First-principles data

monoclinic IrZnSn4 in C2/m, no. 12
functional: DFT-r2SCAN
principal EFG component Vzz at the Ir site: 2.81 ×10²¹ V/m²
ηQ(Ir): 0.63
magnitude of CQ(Ir): 55.4 MHz
highest nuclear quadrupole resonance frequency of iridium: 29.5 MHz

monoclinic NaCu(SO4)F in C2/c, no. 15
functional: DFT-r2SCAN
rms atomic displacement of sodium per Cartesian direction at 0 K: 0.089 Å
rms atomic displacement of copper per Cartesian direction at 0 K: 0.045 Å
rms atomic displacement of sulfur per Cartesian direction at 0 K: 0.043 Å
rms atomic displacement of oxygen per Cartesian direction at 0 K: 0.063 Å
rms atomic displacement of fluorine per Cartesian direction at 0 K: 0.064 Å